Calculated properties

Q: What does vdW-DF2 give for a nanosheet of LuHCl?
A: The work function is 3.47 eV.

Q: What does r²SCAN give for a neutral O interstitial in BeLa3CrS7 in P63 (24-atom cell, from the pure elements) (remark: not the ground state)?
A: The defect formation energy is -0.99 eV.

Task: estimate the PBEsol+SOC result for the (010) Ru$_2$GdB$_2$ surface in Fddd (8.9 Å thick).
Answer: work function 4.19 eV

Q: What does HISS give for the (001) Rh$_2$Ru surface in I4/mmm (5.7 Å thick)?
A: The theoretical energy band gap is 0.00 eV.

Task: estimate the r²SCAN result for Br substituting for P (4-fold site) in MoP2 in Cmc21 (1 in 24).
Answer: lattice constant a 3.184 Å, cell parameter along the b axis 11.23 Å, length of lattice vector c 5.019 Å, avg. dopant–NN distance 2.434 Å and change in average atomic volume 1.379 %

Q: What does r²SCAN give for a molybdenum substitutional on niobium ($\mathrm{Mo_{Nb}}$) in ordered LiTa$_{0.5}$Nb$_{0.5}$O$_3$ in P4mm (site fraction 1/4) (remark: doubtful)?
A: The maximum site-projected spin moment is 0.452 μB.

Q: What does GGA-PBEsol give for a gallium substitutional on zinc ($\mathrm{Ga_{Zn}}$) (site 1 of 5) in Zn$_5$CdSSe$_5$ in P3m1 (site fraction 1/15) (remark: doubtful: the moment doesn't fit the electron count, so bands are partly filled on this k-mesh)?
A: The net spin magnetization integrated over the cell is 0.875 μB and the maximum site-projected spin moment is 0.188 μB.

Q: What does GGA-PBEsol give for ordered Cd$_{0.125}$Hg$_{0.875}$S$_{0.5}$Se$_{0.5}$ in Pm?
A: The theoretical energy separation between the highest filled and lowest empty states is 0.000 eV.